Calculated properties

crystal & symmetry & case & theory & remark & result \\
\hline
gaseous GeH2(NH2) & - & name: amidodihydridogermanium & G0W0@ωB97X-D3(BJ)//ωB97X-D3(BJ) & not checked against measurements & vertical ionization energy from occupied level 1 (counted from the HOMO, degenerate levels as one) 7.9 eV; vertical ionization energy from occupied level 2 (counted from the HOMO, degenerate levels as one) 10.3 eV; vertical ionization energy from occupied level 3 (counted from the HOMO, degenerate levels as one) 11.3 eV; vertical ionization energy from occupied level 4 (counted from the HOMO, degenerate levels as one) 12.0 eV; vertical ionization energy from occupied level 5 (counted from the HOMO, degenerate levels as one) 12.4 eV; vertical ionization energy from occupied level 6 (counted from the HOMO, degenerate levels as one) 13.1 eV \\
theta-Al$_2$O$_3$ & - & Ga replacing Al complexed with an O vacancy, charge +1, spin 1/2, on the Al site with 4 O at a mean 1.77 Å and the O site with 3 Al at a mean 1.83 Å, about Cs symmetry, nucleus: O with 4 Al at 1.85 to 2.00 Å, 4.05 Å from the atom with the most spin & r²SCAN on HSE06 geometries & this charge is never the stable one; the sign means little, as η is near 1 & nuclear quadrupole coupling constant of ¹⁷O -1.89 MHz \\
the aqueous cleavage of the Si-N bond of Si(NHSiH3)(NH2)2-NHSiH3 (a cluster model of silicon nitride) by H2F3⁻ & - & 3 further explicit waters, etchant at 1 mol/L, associative path & ωB97M-V/SMD//B3LYP-D4 & this method missed its lab check & electronic energy of the reactant complex relative to the isolated reactants -69.3 kJ/mol; TS1 electronic energy relative to the free reactants (Si-F bond forms) -58.0 kJ/mol; electronic energy of the first intermediate (adduct) relative to the separated reactants -124.7 kJ/mol; electronic energy of the second saddle point (2 H transferred) relative to the separated-reactant asymptote -91.8 kJ/mol; electronic energy of the second intermediate (adduct) relative to the isolated reactants -149.3 kJ/mol; electronic energy of the third transition state (formation of the Si–F bond) with respect to the isolated reactants -113.3 kJ/mol \\
amorphous HfO2 with 6.7 F per nm² & - & N atom (bonded to H and 2 Si, and to Hf of the surface) of intact adsorbed SiMe3(NHSiMe3), coverage 0.84 per nm² & PBEsol ΔSCF on r²SCAN+rVV10 geometries & its lab check passed, but had no case like this; one small patch, and a learned potential made the glass; the surface is metastable, as it has a lower form & N 1s binding energy (referenced to the vacuum level of the adsorbate-free surface, calibrated to one measured line) 404.05 eV \\
clean (0001) surface of ruthenium & - & band of the C-H stretch of CH3 bonded to Si (the lower in wavenumber of 2 such; one mode per cell) at the reacting site after the step SiMe3* → SiMe2* + Me* (earlier: SiMe3(NMe2) dissociates at its bond to NMe2), in-plane cell area of 1.0 nm² & r²SCAN+rVV10 & not checked against measurements; the product may have lower forms & integrated IR absorption intensity per cell, polarised along the surface normal 0.0 km/mol \\
surface reaction cyclo[CCCHCHCH](ads) → cyclo[CCCCHCH](ads) + H(ads) on Ti$_5$Si$_3$(0001) with mixed Si/Ti termination & - & - & r²SCAN+rVV10//rev-vdW-DF2 & not checked against measurements; run without spin, with rev-vdW-DF2's change with spin added; the program warned about an electronic state & ΔE$_{rxn}$ (species adsorbed separately) -1.05 eV \\
amorphous 10:1:1 indium-gallium-zinc oxide & - & O atom (bonded to 2 In and 1 Ga; 2.89 Å from the defect) at an O vacancy with one H 2.5 Å away (charge -1; as H on metal; the missing O was bonded to 2 In and 1 Ga; the metals nearest to the vacant site are In at 1.4 Å, Ga at 1.6 Å, In at 2.2 Å, In at 3.2 Å and In at 3.5 Å) & LAK on r²SCAN geometries & such values missed their lab check; a learned potential made the glass; metals trap two of the electrons, and in HSE06 such forms are almost never as stable as charge +1 & NQCC C_Q for ¹⁷O 4.55 MHz \\
prereaction complex for the ligand exchange ScBr$_3$(g) + GeH$_4$(g) → ScHBr$_2$(g) + GeH$_3$Br(g) & - & 2S+1 = 1 & PBE0-D3(BJ)//ωB97X-D3(BJ) & not checked against measurements & ΔH_298 with respect to the isolated reactants -43.6 kJ/mol \\
hydroxylated hexagonal La2O3(0001), with 10.0 OH per nm² & - & etch step HCl(g) → Cl (on 2 La) + H (on 1 OH) (HCl splitting its H-Cl bond, starting over La and O), simulation cell of 1.20 nm² & HSE06-D3(BJ)//r²SCAN+rVV10 & not checked against measurements; other bonds change too; the surface has many forms, and lower ones may exist; the surface is metastable, as it has a lower form & energy of the same dissociation from the separated reactants to its lowest product found, which may be bonded otherwise than in the equation -2.32 eV \\
Si(100)(2×1) with two H atoms per dimer (one on each Si) & - & etch step (*Si)2(*SiH)Si• + C2F6(g) → (*Si)2(*SiH)SiF + CF3(CF2)(g) (the dangling bond taking F from C2F6), simulation cell of 1.18 nm² & transition-state theory on HSE06-D3(BJ)//r²SCAN+rVV10 & this method missed its lab check on barriers; semilocal DFT tends to lower or remove radicals' barriers & base-10 logarithm of the reaction rate in s⁻¹ per unoccupied site, starting from the gaseous reactant at 1 Torr and 25 °C -18.0; base-10 logarithm of the reaction rate in s⁻¹ per unoccupied site, starting from the gaseous reactant at 1 Torr and 250 °C -9.2; base-10 logarithm of the reaction rate in s⁻¹ per unoccupied site, starting from the gaseous reactant at 1 Torr and 600 °C -4.3; log10(k/s⁻¹) for barrier crossing from the adsorbed state at 25 °C -9.2; log10(k/s⁻¹) for barrier crossing from the adsorbed state at 250 °C 0.5 \\
Ir(111), with a quarter layer of O in fcc hollows (2×2) & - & Br atom (bonded to Ti) of intact adsorbed TiBr4, coverage 0.98 per nm² & r²SCAN ΔSCF on r²SCAN+rVV10 geometries & not checked against measurements; at best metastable, as a reacted form is lower; a bond of the surface opens & Br 3d5/2 binding energy shift relative to Br bonded to Ti in gas-phase TiBr$_4$ (work function of the adsorbate-free surface added) -1.96 eV; Br 3d5/2 BE shift, initial-state part (adsorbate-free surface WF added, reference: Br bonded to Ti in gas-phase TiBr$_4$) -0.20 eV; electronic relaxation part of the work-function-corrected bromine 3d5/2 XPS shift vs. Br attached to Ti in TiBr$_4$ vapour (Φ of the adsorbate-free surface added) -1.76 eV \\
wurtzite GaN & P6$_3$mc & W at an interstitial site, charge +1, spin 1/2, about Cs symmetry, nucleus: Ga with 4 N at 1.89 to 1.98 Å and 1 W at 2.71 Å, 2.71 Å from the atom with the most spin & HSE06 & the sign means little, as η is near 1 & ⁶⁹Ga quadrupolar coupling constant C$_Q$ -26.0 MHz; asymmetry parameter η 0.97 \\
hydroxylated (101) face of α-cristobalite SiO$_2$ with 4.9 OH nm⁻² present as single silanols & - & band of the O-H stretch of weakly hydrogen-bonded OH bonded to Si (the higher in wavenumber of 2 such; 2 modes per cell) at the reacting site before the step O-SiMe3* + AlMe3 → O-AlMe2* + SiMe4 (earlier: SiMe3(NMe2) binds at O-H and loses NMe2 as HNMe2), in-plane cell area of 1.6 nm² & r²SCAN+rVV10 & - & average interatomic distance in the bonds that stretch 0.965 Å; bond-parallel Cartesian force constant k$_∥$ between the two bonded atoms 48.6 eV/Å²; H···O hydrogen bond distance 2.42 Å \\
22.4 H/nm² adsorbed on the initially bare 4H-SiC (11$\bar{2}$0) surface & - & reaction H(g) → H(surface), surface area of 1.07 nm² per cell & HSE06//r²SCAN+rVV10 & r2SCAN+rVV10 missed its lab check on metals; a rebuilt layer, which a real surface needn't reach & mean differential reaction energy over the range from zero to this coverage -3.09 eV \\
In-Zn-O in the amorphous phase (In:Zn at. ratio 2:1) & - & In atom (with a share of the trapped electrons; neighbours O at 2.11, 2.25, 2.31 and 2.43 Å; nearest metal In at 2.78 Å; 1.88 Å from the defect) at an O vacancy (charge 0; the missing O was bonded to 3 In; nearest metals In at 1.9 Å, In at 2.0 Å, In at 2.5 Å, Zn at 3.0 Å and Zn at 3.1 Å) & LAK on r²SCAN geometries & such values missed their lab check, which had only other elements; a learned potential made the glass & C_Q(¹¹⁵In) -276 MHz; electric field gradient asymmetry parameter 0.61 \\
clean (111) surface of rhodium & - & C atom (bonded to H, 2 C and Ru; C-C 1.49 to 1.50 Å, C-Ru 2.16 Å) of intact adsorbed RuCp2, surface coverage 1.01 nm⁻² & r²SCAN+rVV10 & partly dissociated, with a bond stretched by over 18%; at best metastable, as a reacted form is lower & C-H bond distance 1.10 Å; height z (z = 0 at the top heavy atom of the adsorbate-free surface) 2.7 Å \\
amorphous InGaZnO4 of low density (4.75 g/cm³) & - & O atom (of a hydroxyl; neighbours Zn at 1.98 Å (which has 4 O), Zn at 2.10 Å (3 O), In at 2.54 Å (6 O); H at 0.966 Å; 0.97 Å from the defect) at interstitial H (charge -1; as a hydroxyl; nearest metals Zn at 2.6 Å, Zn at 2.7 Å, In at 3.0 Å, Ga at 3.5 Å and In at 3.8 Å) & LAK on r²SCAN geometries & such values missed their lab check; a learned potential made the glass; the structure isn't a minimum in HSE06; metals trap two of the electrons, and in HSE06 such forms are almost never as stable as charge +1; includes a lasting rearrangement of the glass & NQCC C_Q for ¹⁷O -6.61 MHz; electric field gradient asymmetry parameter 0.26 \\
hydroxylated anatase TiO$_2$(001) slab with 4.7 terminally bound OH per nm² of surface & - & Br atom (in Br2HOTi; bonded to Ti; one of 2 alike) of the adsorbed product of the step O-TiBr3* + H2O → O-TiBr2(OH)* + HBr (earlier: TiBr4 binds at O-H and loses Br as HBr), surface coverage 0.78 nm⁻² & PBEsol ΔSCF on r²SCAN+rVV10 geometries & not checked against measurements; the real surface's full reconstruction is left out; the product may have lower forms & Br 3d5/2 binding energy shift relative to Br bonded to Ti in gas-phase TiBr$_4$ -1.78 eV \\
ordered Hf$_{0.5}$Zr$_{0.5}$O$_2$ & P2$_1$ & Ce replacing Hf, alloy with ordered site occupancies & r²SCAN with HSE06 band edges & less sure for a partly filled d or f shell; the host's gap may be too narrow; not checked against measurements & (0/-) thermodynamic transition level above the valence band edge 3.70 eV; (0/-) thermodynamic transition level below the conduction band edge 2.00 eV \\
O(2×1)/Mo(110) with threefold-hollow adsorption at θ_O = 0.5 & - & surface Mo atom (bonded to O and 10 Mo, and to N of the adsorbate; 1.0 Å below the adsorbate-free surface's top heavy atom) beside intact adsorbed Ti(NMe2)4, surface coverage 0.89 nm⁻² & r²SCAN ΔSCF on r²SCAN+rVV10 geometries & its lab check passed, but had no case like this; at best metastable, as a reacted form is lower & Mo 3d5/2 binding energy (referenced to the Fermi level, calibrated to one measured line) 228.21 eV; XPS chemical shift of Mo 3d5/2 from the substrate component 0.31 eV; initial-state contribution to the Mo 3d5/2 core-level shift relative to the substrate peak 0.45 eV; Mo 3d5/2 XPS shift due to final-state effects, measured from the substrate's own peak -0.14 eV \\
amorphous In-Ga-Zn oxide (In:Ga:Zn = 2:3:1) & - & In atom (with a share of the trapped electrons; neighbours O at 2.18, 2.25, 2.25, 2.37 and 2.42 Å; nearest metal Ga at 2.65 Å; 5.7 Å from the defect) at interstitial H (charge -1; as a hydroxyl; nearest metals Ga at 2.3 Å, Ga at 2.4 Å, In at 2.7 Å, In at 2.8 Å and In at 3.0 Å) & r2SCAN & such values missed their lab check, which had only other elements; a learned potential made the glass; metals trap two of the electrons, and in HSE06 such forms are almost never as stable as charge +1; includes a lasting rearrangement of the glass & C_Q(¹¹⁵In) -223 MHz; electric field gradient asymmetry parameter 0.45 \\
Pca2₁ Hf$_{0.25}$Zr$_{0.75}$O$_2$ with 12.5% Sc on cation sites, compensated by vacancies on 3.12% of O sites & - & unstressed, a single quasi-random Zr$_{21}$Hf$_7$Sc$_4$O$_{62}$ supercell, uniform P reversal in which polar and spacer layers trade places & r²SCAN+rVV10 & - & average relative displacement of anions and cations on polarization reversal 0.438 Å; path-averaged Z* per anion -1.97 e \\
H-covered AlN(0001)-2×2 with N adatoms & - & reaction CH3(g) + H* → CH4(g) (abstraction by a radical) at a surface N adatom, 1.00 nm² cell & transition-state theory on rev-vdW-DF2//r²SCAN+rVV10 & r2SCAN+rVV10 missed its lab check on barriers; a higher saddle may lie on the way; the barrier may be largely the molecule's release from another site & log₁₀ of the rate of crossing the barrier from the gas, per free site, in s⁻¹, at p = 1 Torr and T = 1100 °C 3.0; log₁₀ of the rate of crossing the barrier from the gas, per free site, in s⁻¹, at p = 1 Torr and T = 1350 °C 3.3; log₁₀ of the rate of crossing the barrier from the gas, per free site, in s⁻¹, at p = 1 Torr and T = 1600 °C 3.5 \\
monolayer of MoS2, then modified (S replaced by F: 2.9 per nm²) & - & recoil ejection of MoF from the surface, kick along the outward normal to the group MoF as a whole with ligands that it shared with its neighbours, which has 3 Mo-S, 2 Mo-F and 1 F-Mo bonds to the surface and whose Mo lies 1.51 Å below the highest atom, 1.40 nm² cell at 0 K, one trajectory after a recoil of 11.29 eV, the departing fragment being the kicked atoms with any ligands that hung on them, less any that have broken away & r²SCAN molecular dynamics & - & fragment magnetic moment from atomic-sphere integration, t = 133.88 fs 3.50 μ_B; fragment magnetic moment from atomic-sphere integration, t = 164.79 fs 3.18 μ_B; fragment magnetic moment from atomic-sphere integration, t = 193.4 fs 3.47 μ_B; fragment magnetic moment from atomic-sphere integration, t = 231.2 fs 3.19 μ_B; fragment magnetic moment from atomic-sphere integration, t = 267.16 fs 3.35 μ_B \\
hafnon (HfSiO$_4$) & - & Mn replacing Hf, charge 0, spin 3/2, about C2v symmetry, nucleus: Si with 4 O at 1.60 to 1.64 Å, 2.66 Å from the atom with the most spin & DD-PBE0 on HSE06 geometries & the isotropic part lacks core polarization & ²⁹Si isotropic hyperfine coupling constant -5.73 MHz; anisotropic HF interaction constant b for ²⁹Si (defined by A∥ = a + 2b) -1.05 MHz \\
In-Ga-O in the amorphous phase (In:Ga at. ratio 2:1) & - & In atom (bonded to 5 O; 3.62 Å from the defect) at an O vacancy holding two H (charge 0; as two H on metals; the missing O was bonded to 2 In and 1 Ga; nearest metals Ga at 1.9 Å, In at 2.0 Å, In at 2.1 Å, In at 3.4 Å and In at 3.8 Å) & r2SCAN & not checked against measurements; a learned potential made the glass; the structure isn't a minimum in HSE06; includes a lasting rearrangement of the glass; with the core hole its sign may differ & initial-state chemical shift of the In 1s binding energy from its mean in the defect-free film -0.08 eV; In 1s binding energy shift in the initial-state approximation, relative to the same atom without the defect -0.17 eV \\
clean (111) surface of platinum & - & C atom (in C2H5; bonded to 2 H and C, and to Pt of the surface; one of 2 alike) of the adsorbed product of the step ZnEt* → Zn* + Et* (earlier: ZnEt2 dissociates at its bond to Et), surface coverage 0.94 nm⁻² & r²SCAN on r²SCAN+rVV10 geometries & the program warned about the relaxation's electronic state; the product may have lower forms & ground-state QTAIM charge of C -0.07 e; Bader charge on C in the core-hole state, including the charge of the hole -1.02 e; Bader electrons gained by the adsorbate upon core-hole creation (overestimates the charge transfer) 0.82; range (max − min) of C 1s shifts over like atoms in the initial-state approximation 0.08 eV \\
the gas-phase protolysis Rh(NH2)3F3 + NH3 → Rh(NH2)4F2 + HF & - & - & ωB97X-D3(BJ) & - & length of the reacting H–N bond in the second reactant 1.01 Å; MBO of the reacting H–N bond in reactant 2 1.00 \\
a single Ni adatom on Zr(0001) & - & - & transition-state theory on r²SCAN+rVV10 with PBEsol's prefactor & this method missed its lab check on barriers; the adatom is metastable, as it's lower once it enters or rearranges the surface; the slab's magnetism may be an artefact & adatom hop rate per path along the easy diffusion direction at 25 °C 1.1e+09 s⁻¹; adatom hop rate per path along the easy diffusion direction at 100 °C 5.6e+09 s⁻¹; adatom hop rate per path along the easy diffusion direction at 250 °C 3.6e+10 s⁻¹; adatom hop rate per path along the easy diffusion direction at 400 °C 1e+11 s⁻¹ \\
amorphous 1:2:1 indium-gallium-zinc oxide & - & O atom (bonded to 1 In and 2 Ga; 3.10 Å from the defect) at an O vacancy holding one H (charge -1; as H on metal; the missing O was bonded to 1 In, 1 Ga and 1 Zn; nearest metals In at 1.6 Å, Zn at 1.9 Å, Ga at 2.1 Å, Ga at 3.1 Å and Ga at 3.3 Å) & HSE06 on r²SCAN geometries & such values missed their lab check; a learned potential made the glass; it may ionize in a larger cell; metals trap two of the electrons, and in HSE06 such forms are almost never as stable as charge +1; includes a lasting rearrangement of the glass & NQCC C_Q for ¹⁷O 4.81 MHz \\
β-Si$_3$N$_4$(0001) (NH$_2$: 6.0 nm⁻², NH: 6.0 nm⁻²) & - & band of the rock of NH2 bonded to Si (3 modes per cell) at the reacting site before the step N-H* + RuCp2 → N-Ru(C5H5)* + CpH, in-plane cell area of 1.5 nm² & HSE06-D3(BJ) & not checked against measurements & integrated IR absorption intensity per cell, polarised along the surface normal 4.0 km/mol \\
amorphous 2:1:1 indium-gallium-zinc oxide & - & O atom (of a hydroxyl; neighbours Zn at 2.10 Å (which has 4 O), In at 2.21 Å (5 O), In at 2.28 Å (5 O); H at 1.007 Å; 1.01 Å from the defect) at interstitial H (charge +1; as a hydroxyl; nearest metals Ga at 2.5 Å, Zn at 2.6 Å, In at 2.7 Å, Zn at 2.8 Å and In at 3.0 Å), 1 eV line broadening, absolute energy scale set by the measured peak of ZnO & LAK with a full core hole on r²SCAN geometries & not checked against measurements; a learned potential made the glass; includes a lasting rearrangement of the glass & absolute height of the 1st of 3 peaks in the oxygen K-edge absorption spectrum 0.86 Mb; O K-edge XAS peak cross-section (peak 2 of 3) 1.21 Mb; absolute height of the 3rd of 3 oxygen K-edge absorption peaks 0.37 Mb \\